Simulation summary

TaSn2S2Se4 (P3m1), Cl substituting for S (next to 3 Ta), 1 in 8 by optB88-vdW (remark: doubtful: it includes the strain energy of another functional's geometry) => substitution energy -0.69 eV
Ra2AsI (R-3m), (11-20) surface, 4.9 Å film by DFT (r2SCAN) => ionization energy 3.01 eV
KCNS(010) surface (Pbcm), 9.9 Å film by DFT (r2SCAN) => ionization energy 6.20 eV
Fe5Zn(010) surface (Cmmm), 17.8 Å film by MS-PBEl => net moment 2.07 μB/atom
Ba4GeP (P4/mmm), As_{P}, 1 in 4 by DFT-PBEsol => lattice constant a 5.472 Å, lattice constant c 7.721 Å, mean distance from the doped site to its 8 nearest neighbours 3.362 Å, change in volume per atom 0.903 %
V7Al (R-3m), Zn_{Al}, 1 in 4 by vdW-DF2 => density of states within about 0.4 eV of the Fermi level 1.327 states/eV per atom
TaNiSi(11-20) surface (R-3m), 5.8 Å film by DFT (r2SCAN) => work function 4.37 eV
Ta3Mo5(100) surface (I4mm), 11.2 Å film by hybrid DFT (HSE06) => calculated band gap 0.00 eV
ZnPbTi4N2 (P-6m2) by rVV10 => density of states within about 0.4 eV of the Fermi level 0.627 states/eV per atom
LaPdAuIn (R3m) by DFT (r2SCAN) => density of states within about 0.2 eV of the Fermi level 0.611 states/eV per atom, mean Fermi velocity 5.248 10⁵ m/s
BaYZn2Ge2(11-20) surface (P-3m1), 6.4 Å film by rev-vdW-DF2 (remark: doubtful: it includes the strain energy of another functional's geometry) => surface energy 0.96 J/m2
Ba4SrAu (P21/m) by r²SCAN+D4+SOC (remark: doubtful: it includes the strain energy of another functional's geometry) => energy of formation -0.21 eV/atom
Mg3La2Pd2 (C2/m) by r²SCAN+SOC => density of states within about 0.2 eV of the Fermi level 0.601 states/eV per atom
GeSi3 (Pmmn), (100) surface, 7.8 Å film, hydrogen-capped by DFT-PBEsol => calculated band gap 1.12 eV
Cu2BSe3(100) surface (Cmc21), 11.0 Å film by BEEF-vdW => work function 5.52 eV
Co2PdNi (P-6m2) by EAM (force field) => elastic constant C44 56.24 GPa, Poisson's ratio (Hill average) 0.343, longitudinal speed of sound in a polycrystal 5.130 km/s, transverse speed of sound in a polycrystal 2.509 km/s, elastic Debye temperature 364.6 K
In7AlSb8 (Amm2), neutral In_{i}, 32-atom cell, from the pure elements by DFT (r2SCAN) (remark: doubtful) => defect formation energy 1.96 eV
Ti3Nb3GeSi2 (P-62m) by DFT (r2SCAN) => volume 16.1 Å³/atom
CaCo2SiP (I4mm) by DFT-PBEsol => density of states within about 0.4 eV of the Fermi level 0.624 states/eV per atom
Zr5Ru (P4/mmm), Ti substituting for Zr (site 3 of 3), 1 in 20 by hybrid DFT (HSE06) => density of states within about 0.4 eV of the Fermi level 0.844 states/eV per atom
MgPb6S7 (P-1), Te_{S} (site 4 of 4), 1 in 14 by DFT (r2SCAN) => calculated widest gap near the Fermi level 1.062 eV, calculated gap between filled and empty levels 1.062 eV
YZnGa2 (P4/mmm), neutral Y_{i}, 32-atom cell by DFT (r2SCAN) => largest shift of a host atom 0.902 Å
moganite (silica), Br_{O} (site 1 of 3), 1 in 24 by HLE16 => net spin moment of the cell 1.001 μB, largest spin moment on one atom 0.396 μB
Ca2Pd3Sb(10-10) surface (P63/mmc), 9.7 Å film by TASK => work function 2.40 eV
YScCSe (R3m) by PET-OMat-S (machine-learned potential) (remark: without LO-TO splitting) => top optical phonon 460 cm-1
In6AlAs2Sb5 (Cm), neutral V_{In} (site 3 of 6), 42-atom cell by rev-vdW-DF2 (remark: doubtful: the moment doesn't fit the electron count, so bands are partly filled on this k-mesh) => net spin moment of the cell 0.554 μB, largest spin moment on one atom 0.042 μB
Rb2NaYCl6 (Fm-3m) by DFT-PBEsol => bulk modulus 21 GPa
Cu3AsS4 (P-43m), Sc_{Cu}, 1 in 12 by DFT (r2SCAN) => substitution energy -2.89 eV
Ti4GeN2 (Cmcm), Zr_{Ti} (14-fold site), 1 in 24 by PET-OMat-S (machine-learned potential) => substitution energy 0.36 eV
MoPt2 (Immm) by optB88-vdW => calculated band gap 0.00 eV
ZrAg5 (P4/mmm) by DFT (r2SCAN) => calculated band gap 0.00 eV
K3InCl6 (R-3), neutral V_{K} (site 2 of 2), 30-atom cell by DFT (r2SCAN) => net spin moment of the cell 1 μB, largest spin moment on one atom 0.141 μB